Calculated properties

| crystal | symmetry | system | method | result |
|---|---|---|---|---|
| InH2F | P4/mmm, #123 | uniaxial strain ε = +1.5% along [001] | DFT (LDA) | electronic density of states near the Fermi level (within about 0.2 eV) 0.071 states/eV per atom; elastic strain energy 2.585 meV/atom; σ_uniaxial (tensile > 0) 3.546 GPa |
| GaV6Si | Pm-3, #200 | (001) biaxial strain, ε∥ = +3%, ε⊥ = 0 | DFT-PBE | electronic density of states near the Fermi level (within about 0.2 eV) 1.693 states/eV per atom; largest on-site spin moment 0.000 μ_B; direction-averaged in-plane stress σip (positive for tension) 10.29 GPa |
| PbSi3CGe3 | R3m, #160 | - | DFT-r2SCAN | volume per atom 20.1 Å³ per atom |
| GeSiO4 | Cmmm, #65 | uniaxial strain ε = -2% along [100] | revPBE+D3(BJ) | elastic strain energy 5.588 meV/atom; σ_uniaxial (tensile > 0) -10.53 GPa |